aqueous [Ru(CH2N5)2(H2O)4], octahedral, singlet, ligand bound by 2 ring N; ligand, in any protonation state: 5-aminotetrazolate by B3LYP-D4/C-PCM with 12 explicit outer waters -> d_av(Ru–N_ring) 2.026 angstrom, mean ruthenium–oxygen distance for inner-sphere water ligands 2.168 angstrom, number of hydrogen bonds donated to outer-sphere water molecules 5, number of hydrogen bonds donated to the solute by outer-shell water molecules 7